DFT results

r2SCAN meta-GGA gives the Li_Al-Va_N complex in wurtzite AlN in P6₃mc (charge +1, atom: Al with 4 N at 1.81 to 2.24 Å and 1 Al at 2.64 Å, 2.6 Å from the defect) a ground-state Bader charge of Al of 2.36 e and an Al Bader charge variation ΔQ with respect to the perfect lattice of -0.04 e.